DFT results

Within r2SCAN, Heusler Cu2HfAl (space group Fm-3m) is found to have a ρ_calc of 9.45 g/cm³, a cohesion energy of 4.79 eV atom⁻¹ and a total density of states (TDOS) at E_F of 0.28 per eV per atom. Within PBE, orthorhombic LaCuZn (space group Pnma) is found to have a ρ_calc of 6.96 g/cm³, a formation energy ΔE_cp relative to the most competing phases of 2 meV atom⁻¹, a cohesion energy of 3.25 eV atom⁻¹ and a total density of states (TDOS) at E_F of 0.64 per eV per atom.